{"formula": "GaZnPS", "sg": "Pmn2_1", "xc": "HSE06", "energy of formation [eV/atom]": -0.72}
{"formula": "lithium vanadium oxide (Li2VO3)", "sg": "Imm2", "xc": "r2SCAN+U", "energy of formation [eV/atom]": -2.45}
{"formula": "BaZnPb intermetallic", "sg": "P6_3/mmc", "xc": "r²SCAN", "energy of formation [eV/atom]": -0.56}
{"formula": "manganese chromium telluride (Mn2Cr2Te5)", "sg": "R-3m", "xc": "r2SCAN+rVV10", "energy of formation [eV/atom]": -0.45}
{"formula": "TiSi3S8", "sg": "P-4", "xc": "vdW-DF-cx", "energy of formation [eV/atom]": -0.75}
{"formula": "sodium gold oxide (NaAuO2)", "sg": "Pmna", "xc": "HSE06", "energy of formation [eV/atom]": -0.59}
{"formula": "InAsF6", "sg": "R-3", "xc": "r²SCAN", "energy of formation [eV/atom]": -2.26}
{"formula": "BeSnF4", "sg": "C2221", "xc": "r²SCAN", "energy of formation [eV/atom]": -2.93}
{"formula": "Co2NiLi6O6F3", "sg": "P-1", "xc": "r2SCAN+U", "energy of formation [eV/atom]": -2.15}
{"formula": "Zr4RuPt", "sg": "I422", "xc": "LDA", "energy of formation [eV/atom]": -0.57}
{"formula": "B2 BePd", "sg": "Pm-3m", "xc": "r2SCAN+rVV10", "energy of formation [eV/atom]": -0.57}
{"formula": "CuSiPS", "sg": "Pmn21", "xc": "r²SCAN", "energy of formation [eV/atom]": -0.44}
{"formula": "Li21Nb3Ga2Te4", "sg": "P4/nmm", "case": "no spin", "xc": "r²SCAN", "energy of formation [eV/atom]": -0.50}
{"formula": "BiRbB2O6", "sg": "Ama2", "xc": "r²SCAN", "energy of formation [eV/atom]": -1.93}
{"formula": "GaNaSi2N4", "sg": "I-4", "xc": "r2SCAN+rVV10", "energy of formation [eV/atom]": -0.97}
{"formula": "Tl2Pd3AuSe6", "sg": "P-3m1", "xc": "r2SCAN+rVV10", "energy of formation [eV/atom]": -0.34}